Calculated properties

According to BEEF-vdW, AlInCu2Pd2Ti2 (No. 115) has a density of states N(E) averaged over approximately EF ± 0.2 eV of 0.549 states/eV per atom.